With PET-OMat-S (machine-learned potential), we obtain for rhombohedral RbCO3 [R-3c] ((11-20) biaxial strain, ε = -2.4%) a lowest optical phonon at the zone centre (negative if imaginary) of -31.90 cm⁻¹. Calculations on trigonal VMoSSe3 [P3m1] with r²SCAN+D3(BJ) yield a lowest optical phonon at the zone centre (negative if imaginary) of 26.29 cm⁻¹. With r2SCAN meta-GGA, we obtain for rhombohedral Hf2Mn3Ir [R-3m] ((11-20) biaxial strain, ε = -3%) (remark: not the ground state) a lowest optical phonon at the zone centre (negative if imaginary) of 112.9 cm⁻¹. Calculations on Sn2Ge2SSe3 [R3m] (-1.5% uniaxial strain along [11-20]) with GGA-PBEsol (remark: doubtful: it relaxed to a cell whose proportions differ from the given one's by over 8%) yield a lowest optical phonon at the zone centre (negative if imaginary) of 29.20 cm⁻¹. With PET-MAD-S 1.6 (machine-learned potential), we obtain for cubic MgTi3C [Pm-3m] a lowest optical phonon at the zone centre (negative if imaginary) of 221.1 cm⁻¹. Calculations on orthorhombic Y2CoRu3P4 [C222] ((001) biaxial strain, ε = -1%) with r2SCAN meta-GGA yield a lowest optical phonon at the zone centre (negative if imaginary) of 113.6 cm⁻¹. Calculations on rhombohedral Cd2Pb2SnS5 [R3m] with PET-OMat-S+D3(BJ) (machine-learned potential) yield a lowest optical phonon at the zone centre (negative if imaginary) of 36.79 cm⁻¹. With HSE06 hybrid DFT, we obtain for tetragonal W3Mo5 [P4/mmm] (using the W3Cr5 cell parameters) a lowest optical phonon at the zone centre (negative if imaginary) of 94.68 cm⁻¹. With HSEsol, we obtain for ZrSi3CGe3 [Pmm2] a lowest optical phonon at the zone centre (negative if imaginary) of -70.20 cm⁻¹. Calculations on rhombohedral RbAg2RhF6 [R-3] with SevenNet-l3i5 (machine-learned potential) yield a lowest optical phonon at the zone centre (negative if imaginary) of 34.85 cm⁻¹. With PET-MAD-S 1.6 (machine-learned potential), we obtain for zinc-blende InSb [F-43m] (+3.6% uniaxial strain along [110], other dimensions held) a lowest optical phonon at the zone centre (negative if imaginary) of 163.2 cm⁻¹. With GFN1-xTB (tight binding), we obtain for tetragonal PbSe2 [I4/mcm] ((001) biaxial strain, ε = +0.75%) a lowest optical phonon at the zone centre (negative if imaginary) of 42.38 cm⁻¹. With GGA-PBEsol, we obtain for tetragonal Ti3Cu2 [I4/mmm] a lowest optical phonon at the zone centre (negative if imaginary) of 153.5 cm⁻¹. Calculations on trigonal GaInAsSb [P3m1] with GGA-PBEsol yield a lowest optical phonon at the zone centre (negative if imaginary) of 25.51 cm⁻¹. Calculations on orthorhombic Ta5W3 [Cmmm] with GGA-PBEsol yield a lowest optical phonon at the zone centre (negative if imaginary) of 122.8 cm⁻¹, an electron-phonon coupling constant λ of 0.548 and an electrons' mean free path at 300 K of 6.929 nm. With HSE06 hybrid DFT, we obtain for tetragonal SrCu2SiS4 [I-42m] (+3.6% biaxial strain parallel to (001), zero out-of-plane strain) a lowest optical phonon at the zone centre (negative if imaginary) of 26.67 cm⁻¹. With r2SCAN meta-GGA, we obtain for rhombohedral SrCaBr2 [R-3m] a lowest optical phonon at the zone centre (negative if imaginary) of 40.03 cm⁻¹. With r2SCAN meta-GGA, we obtain for Tl3TeBr [C2/m] a lowest optical phonon at the zone centre (negative if imaginary) of 15.79 cm⁻¹. With r²SCAN+rVV10, we obtain for hexagonal TaWSe2Te2 [P-6m2] a lowest optical phonon at the zone centre (negative if imaginary) of 20.66 cm⁻¹. With DFT-LDA, we obtain for monoclinic InAsS [P21/m] (uniaxially strained by +2.4% along [100], zero transverse strain) a lowest optical phonon at the zone centre (negative if imaginary) of 25.56 cm⁻¹. Calculations on rhombohedral Pb6CdSTe6 [R3m] with r2SCAN meta-GGA yield a lowest optical phonon at the zone centre (negative if imaginary) of 12.85 cm⁻¹. Calculations on tetragonal Sr2Cu2ZnO2Se2 [I4/mmm] with MACE-MPA-0 (machine-learned potential) yield a lowest optical phonon at the zone centre (negative if imaginary) of 22.59 cm⁻¹. Calculations on FrPtF6 [R-3m] (+1% biaxial strain in the (0001) plane) with HSE06 hybrid DFT (remark: doubtful: the cell isn't fully relaxed) yield a lowest optical phonon at the zone centre (negative if imaginary) of 36.59 cm⁻¹. With r2SCAN meta-GGA, we obtain for tetragonal Nb5VIn2 [I4/mmm] a lowest optical phonon at the zone centre (negative if imaginary) of 84.64 cm⁻¹.